DFT results

Compound	Space group	Functional	Single-crystal elastic constant C33 [GPa]	Single-crystal elastic constant C44 [GPa]	Poisson's ratio (Hill)	Longitudinal sound speed in the polycrystalline material [km/s]	Transverse wave speed cT in a polycrystalline solid [km/s]	ΘD (elastic) [K]
Hf5Cd	P4/mmm	DFT-PBEsol	141.7	69.61	0.304	3.578	1.897	227.9